First-principles data

crystal & space group & case & theory & remark & work function Φ [eV] \\
\hline
S4Se2Sn2Ta & Cm, #8 & 2D form, number of layers: 2 & HSE06+D3(BJ) & doubtful & 5.44 \\